With r²SCAN, we obtain for trigonal Ba2SrTiAl2O9 in P-3m1, No. 164 an energy of mixing from Sr3TiAl2O9 and Ba3TiAl2O9 in the P-3m1 structure of 6.297 meV/atom.